Computed values

Task: estimate the mBJ result for ordered PbHf0.5Ti0.5O3 (Fm-3m) (biaxially strained by +2% in the (001) plane).
Answer: direction-averaged hole mass mh (harmonic mean) 0.544 m0

Task: estimate the PBEsol result for VNbO4 (Pc).
Answer: cell parameter a 5.535 Å, b lattice parameter 4.699 Å, lattice constant c 5.542 Å, D_calc 5.314 g cm⁻³, average distance from each atom to its closest neighbor 1.933 Å and lattice angle β of the conventional cell 115.7 °